{"formula": "Cs₂RbBiF₆", "sg": "Fm-3m, #225", "xc": "r²SCAN", "CBM effective mass [m0]": 1.40}
{"formula": "CeMoF₆", "sg": "P312, #149", "xc": "r2SCAN+U", "electron density-of-states effective mass [m0]": 24, "effective density of states in the conduction band at 300 K [cm^-3]": 2.9e+21, "energy offset of the next same-spin conduction band [eV]": 0.00, "separation between the spin-up and spin-down conduction band minima [eV]": 0.81, "valence-band density-of-states effective mass [m0]": 35, "Nv at 300 K [cm^-3]": 5.3e+21}
{"formula": "BiMgS₂Cl", "sg": "C2/m, #12", "xc": "r2SCAN + spin-orbit coupling", "spin-orbit-induced spin splitting in the valence band [meV]": 0.00, "spin-splitting parameter α of the valence band [eV Å]": 0.00, "energy separation of the spin-split conduction bands [meV]": 0.00, "conduction-band spin-splitting coefficient α [eV Å]": 0.00}
{"formula": "CeZrF₇", "sg": "P2₁, #4", "xc": "HSE", "calculated band gap [eV]": 4.4}
{"formula": "Cu₂ZnSnSe₃S", "sg": "Cm, #8", "xc": "r²SCAN", "reflectivity at 450 nm [%]": 24, "reflectivity at 550 nm [%]": 26, "reflectivity at 633 nm [%]": 25, "reflectivity at 650 nm [%]": 25}
{"formula": "Mg₂RuGe", "sg": "P6₃/mmc, #194", "xc": "r²SCAN", "volume-normalised absorption cross-section of a small spherical particle in water over 400–700 nm [μm²/μm³]": 22, "volume-normalised absorption cross-section of a small spherical particle in water over 700–1350 nm [μm²/μm³]": 7.0}
{"formula": "Na₄CaSi₂Se₆", "sg": "C2, #5", "xc": "r2SCAN shifted to the HSE06 gap", "refractive index nearly perpendicular to (100) at a wavelength of 589 nm": 2.22, "principal refractive index at 589 nm (axis inclined 5° to c)": 2.32, "refractive index n along [010] at λ = 589 nm": 2.34}
{"formula": "cadmium telluromolybdate (CdMoTeO₆)", "sg": "P-42₁m, #113", "xc": "r2SCAN+rVV10", "average Cd Bader charge [e]": 1.40, "average Mo Bader charge [e]": 2.71, "average Te Bader charge [e]": 2.48, "average O Bader charge [e]": -1.10}
{"formula": "Tb₄IrIn", "sg": "F-43m, #216", "xc": "r²SCAN", "L* value": 75, "a* (CIELAB colour)": -2, "CIELAB b* (+ yellow, − blue)": -5, "C* value in CIELAB color space": 6}
{"formula": "magnesium hexafluorogermanate (MgGeF₆)", "sg": "Fm-3m, #225", "xc": "r²SCAN", "Vzz at the Mg nucleus [×10²¹ V/m²]": 0.00, "Vzz at the Ge nucleus [×10²¹ V/m²]": 0.00, "Vzz at the F nucleus [×10²¹ V/m²]": 16.0, "fluorine electric field gradient (EFG) asymmetry parameter": 0.00}
{"formula": "C₁₂H₃₆Br₈N₆O₂Pd₃", "sg": "P-1, #2", "xc": "r2SCAN+rVV10", "effective mass of holes at an angle of 5° to [11−1] [m0]": 3.2, "effective mass of holes at an angle of 21° to [1−11] [m0]": 9.0}
{"formula": "CeCr3(BO3)4", "sg": "R32", "xc": "r2SCAN+U", "NN B–O separation [Å]": 1.36, "NN Cr–O separation [Å]": 1.95, "NN Ce–O separation [Å]": 2.42}
{"formula": "C₅H₈AgBrN₂", "sg": "C2/c, #15", "xc": "r2SCAN+rVV10 shifted to the HSE06 gap", "RI (589 nm, ⊥ bc plane)": 1.75, "refractive index n along [010] at λ = 589 nm": 1.76, "refractive index along the c axis at 589 nm": 1.83}
{"formula": "Ca₆ZnGa", "sg": "I4/mmm, #139", "xc": "r²SCAN", "volume per atom [Å³ per atom]": 33}
{"formula": "MgB₂S₄", "sg": "P2₁/c, #14", "xc": "r²SCAN", "volume per atom [Å³ per atom]": 18}
{"formula": "Cu₃(OH)₂F₄", "sg": "P2₁/c, #14", "xc": "r²SCAN", "magnetic moment [μB/atom]": 0.1}